Calculations on the gas-phase dissociative electron attachment e⁻ + MoCl3(PMe3) → MoCl2(PMe3)⁻ + Cl with B2GP-PLYP-D3(BJ)//ωB97X-D3(BJ) (remark: not checked against measurements; a ground state's spin is unsure) yield a thermochemical threshold Eth(0 K) of 2.87 eV.
With HSE06 ΔSCF on r2SCAN+rVV10 geometries, we obtain for a surface O atom (bonded to 3 Al, and to Al of the adsorbate; 0.1 Å below the adsorbate-free surface's top heavy atom; one of 3 alike) beside intact adsorbed AlMe2Cl on bare α-Al2O3(0001) (coverage 0.73 per nm²) (remark: its lab check passed, but had no case like this) an O 1s core-level binding energy (CLBE, from the surface's pre-adsorption vacuum level, aligned to one measured peak) of 536.21 eV and an O 1s BE shift from the substrate signal of 0.97 eV.